- tetragonal Ag$_2$AlGaS$_4$ (#82): r2SCAN powder d$_{eff}$ 8.39 pm/V, largest nonlinear optical coefficient d with fundamental and second harmonic polarised in the same direction 11.5 pm/V, Miller δ 0.080 pm/V
- trigonal O$_9$P$_3$Sn (#149): r2SCAN powder d$_{eff}$ 0.13 pm/V, largest nonlinear optical coefficient d with fundamental and second harmonic polarised in the same direction 0.19 pm/V, Miller δ 0.048 pm/V
- orthorhombic ordered InAs$_{0.25}$P$_{0.75}$ (#38): r2SCAN powder d$_{eff}$ 80.8 pm/V, largest nonlinear optical coefficient d with fundamental and second harmonic polarised in the same direction 111 pm/V, Miller δ 0.102 pm/V
- tetragonal ordered Mg$_{0.25}$Zn$_{0.75}$Te (#121): r2SCAN powder d$_{eff}$ 31.9 pm/V, largest nonlinear optical coefficient d with fundamental and second harmonic polarised in the same direction 43.6 pm/V, Miller δ 0.148 pm/V
- monoclinic SSe$_2$ (#4): r2SCAN powder d$_{eff}$ 27.1 pm/V, largest nonlinear optical coefficient d with fundamental and second harmonic polarised in the same direction 44.1 pm/V, Miller δ 0.094 pm/V
- trigonal BaCu$_2$GeS$_4$ (#152): r2SCAN powder d$_{eff}$ 1.50 pm/V, largest nonlinear optical coefficient d with fundamental and second harmonic polarised in the same direction 2.17 pm/V, Miller δ 0.007 pm/V
- hexagonal Ge$_3$NbO$_9$Rb (#188): r2SCAN powder d$_{eff}$ 0.11 pm/V, largest nonlinear optical coefficient d with fundamental and second harmonic polarised in the same direction 0.16 pm/V, Miller δ 0.011 pm/V
- LiNbO3-type MgO$_3$Ti (#161): r2SCAN powder d$_{eff}$ 11.5 pm/V, largest nonlinear optical coefficient d with fundamental and second harmonic polarised in the same direction 22.2 pm/V, Miller δ 0.229 pm/V
- tetragonal Ag$_2$Ba$_2$F$_2$SeTe (#99): r2SCAN powder d$_{eff}$ 3.14 pm/V, largest nonlinear optical coefficient d with fundamental and second harmonic polarised in the same direction 3.73 pm/V, Miller δ 0.038 pm/V
- monoclinic KNO$_2$ (#8): r2SCAN powder d$_{eff}$ 0.73 pm/V, largest nonlinear optical coefficient d with fundamental and second harmonic polarised in the same direction 1.16 pm/V, Miller δ 0.632 pm/V
- α-O$_8$W$_2$Zr: r2SCAN powder d$_{eff}$ 0.14 pm/V, largest nonlinear optical coefficient d with fundamental and second harmonic polarised in the same direction 0.20 pm/V, index of refraction 1.84, Miller δ 0.011 pm/V
- rhombohedral Ga$_7$S$_{10}$ (#155): r2SCAN powder d$_{eff}$ 2.34 pm/V, largest nonlinear optical coefficient d with fundamental and second harmonic polarised in the same direction 3.39 pm/V, Miller δ 0.031 pm/V
- monoclinic F$_6$GaHfIn (#5): r2SCAN powder d$_{eff}$ 0.64 pm/V, largest nonlinear optical coefficient d with fundamental and second harmonic polarised in the same direction 0.94 pm/V, Miller δ 0.120 pm/V
- langasite-type Ga$_5$La$_3$O$_{14}$Sn: r2SCAN powder d$_{eff}$ 1.59 pm/V, largest nonlinear optical coefficient d with fundamental and second harmonic polarised in the same direction 2.30 pm/V, Miller δ 0.073 pm/V
- orthorhombic Cu$_3$S$_2$Te$_2$V (#35): r2SCAN powder d$_{eff}$ 18.2 pm/V, largest nonlinear optical coefficient d with fundamental and second harmonic polarised in the same direction 27.5 pm/V, Miller δ 0.040 pm/V
- tetragonal Ca$_2$Ge$_7$O$_{16}$ (#117): r2SCAN powder d$_{eff}$ 0.25 pm/V, largest nonlinear optical coefficient d with fundamental and second harmonic polarised in the same direction 0.34 pm/V, Miller δ 0.020 pm/V
- monoclinic K$_6$O$_7$Ti$_2$ (#14): r2SCAN powder d$_{eff}$ 0.00 pm/V, largest nonlinear optical coefficient d with fundamental and second harmonic polarised in the same direction 0.00 pm/V
- Pb5Zr4TiO15 (Cm): r2SCAN powder d$_{eff}$ 4.91 pm/V, largest nonlinear optical coefficient d with fundamental and second harmonic polarised in the same direction 8.20 pm/V, Miller δ 0.053 pm/V
- rhombohedral BiCa$_2$O$_6$Y (#146): r2SCAN powder d$_{eff}$ 6.24 pm/V, largest nonlinear optical coefficient d with fundamental and second harmonic polarised in the same direction 9.09 pm/V, Miller δ 0.201 pm/V
- Ba2Al2O5 (Imma): r2SCAN powder d$_{eff}$ 0.00 pm/V, largest nonlinear optical coefficient d with fundamental and second harmonic polarised in the same direction 0.00 pm/V
- tetragonal ordered BeTe$_{0.5}$Se$_{0.5}$ (#115): r2SCAN powder d$_{eff}$ 4.04 pm/V, largest nonlinear optical coefficient d with fundamental and second harmonic polarised in the same direction 5.52 pm/V, Miller δ 0.027 pm/V
- monoclinic Ba$_2$Ga$_2$O$_7$Si (#4): r2SCAN powder d$_{eff}$ 0.19 pm/V, largest nonlinear optical coefficient d with fundamental and second harmonic polarised in the same direction 0.32 pm/V, Miller δ 0.021 pm/V
- ZnGa2Te2S2 (P1): r2SCAN powder d$_{eff}$ 45.2 pm/V, largest nonlinear optical coefficient d with fundamental and second harmonic polarised in the same direction 86.3 pm/V, Miller δ 0.172 pm/V
- monoclinic BiIn$_3$S$_4$ (#9): r2SCAN powder d$_{eff}$ 41.5 pm/V, largest nonlinear optical coefficient d with fundamental and second harmonic polarised in the same direction 78.2 pm/V, Miller δ 0.067 pm/V
- orthorhombic AlLu$_3$O$_6$ (#36): r2SCAN powder d$_{eff}$ 0.51 pm/V, largest nonlinear optical coefficient d with fundamental and second harmonic polarised in the same direction 0.89 pm/V, Miller δ 0.024 pm/V
- Sc2TeO6 (P321): r2SCAN powder d$_{eff}$ 0.28 pm/V, largest nonlinear optical coefficient d with fundamental and second harmonic polarised in the same direction 0.41 pm/V, Miller δ 0.010 pm/V
- Cu2SiSe2S (Cmc21): r2SCAN powder d$_{eff}$ 24.5 pm/V, largest nonlinear optical coefficient d with fundamental and second harmonic polarised in the same direction 30.9 pm/V, Miller δ 0.048 pm/V
- tetragonal AsBa$_4$OSb (#107): r2SCAN powder d$_{eff}$ 19.6 pm/V, largest nonlinear optical coefficient d with fundamental and second harmonic polarised in the same direction 38.0 pm/V, Miller δ 0.065 pm/V
- orthorhombic AlNOZn (#26): r2SCAN powder d$_{eff}$ 1.62 pm/V, largest nonlinear optical coefficient d with fundamental and second harmonic polarised in the same direction 3.72 pm/V, Miller δ 0.051 pm/V
- orthorhombic Rb$_2$S$_3$ (#36): r2SCAN powder d$_{eff}$ 26.5 pm/V, largest nonlinear optical coefficient d with fundamental and second harmonic polarised in the same direction 42.3 pm/V, Miller δ 1.413 pm/V
- orthorhombic O$_4$Tl$_3$V (#44): r2SCAN powder d$_{eff}$ 3.22 pm/V, largest nonlinear optical coefficient d with fundamental and second harmonic polarised in the same direction 5.46 pm/V, Miller δ 0.044 pm/V
- rhombohedral Cu$_3$F$_3$MoO$_3$ (#146): r2SCAN powder d$_{eff}$ 48.3 pm/V, largest nonlinear optical coefficient d with fundamental and second harmonic polarised in the same direction 63.1 pm/V, Miller δ 0.084 pm/V